Sr5MoO8 (Pnnm) by r2SCAN → density 5.04 g/cm³, energy above competing phases 99 meV/atom, cohesive energy 5.47 eV/atom
Sc8Ti13C19 (P-3) by r2SCAN → density 4.20 g/cm³, energy above competing phases 118 meV/atom, cohesive energy 6.69 eV/atom, states at Fermi level 0.10 per eV per atom
Sc13Ru7IrPt6Si (P1) by r2SCAN → density 9.69 g/cm³, energy above competing phases 51 meV/atom, cohesive energy 6.06 eV/atom, states at Fermi level 0.20 per eV per atom
BaY2Hf3Te3 (I4/mmm) by r2SCAN → density 7.87 g/cm³, energy above competing phases 165 meV/atom, cohesive energy 5.02 eV/atom, states at Fermi level 0.54 per eV per atom
La3As2Cl2 (R-3m) by r2SCAN+D4 → density 5.03 g/cm³, energy above competing phases 1 meV/atom, states at Fermi level 0.22 per eV per atom
GdSn22SbO48 (Cm) by r2SCAN → density 6.91 g/cm³, energy above competing phases 21 meV/atom, cohesive energy 4.89 eV/atom
Si7C7H9 (Cm) by r2SCAN → density 1.94 g/cm³, energy above competing phases 49 meV/atom, cohesive energy 4.85 eV/atom
NiPdF6 (R-3) by r2SCAN+U → density 4.94 g/cm³, energy above competing phases -74 meV/atom
Na4GaVN4 (I222) by r2SCAN → density 3.31 g/cm³, cohesive energy 3.64 eV/atom
Heusler Ru2TiSi by r2SCAN → density 8.72 g/cm³, energy above competing phases -141 meV/atom, cohesive energy 6.45 eV/atom
RbAgZrTe2S (P21/m) by r2SCAN → density 5.33 g/cm³, energy above competing phases -11 meV/atom, cohesive energy 3.95 eV/atom
Sr2ScV2O9 (Pm) by r2SCAN+U → density 3.90 g/cm³
Sc7TiAs8 (Fm-3m) by r2SCAN → density 4.99 g/cm³, energy above competing phases 15 meV/atom, cohesive energy 5.00 eV/atom, states at Fermi level 0.20 per eV per atom
CsNb6W3Si18N36 (P-6m2) by r2SCAN → density 4.28 g/cm³, energy above competing phases 56 meV/atom, cohesive energy 6.15 eV/atom, states at Fermi level 0.11 per eV per atom
CsCuZrS3 (Cmcm) by r2SCAN → density 4.40 g/cm³, energy above competing phases -99 meV/atom, cohesive energy 4.69 eV/atom
BaCa2(O2)3 (C2/c) by r2SCAN → density 4.14 g/cm³, cohesive energy 4.67 eV/atom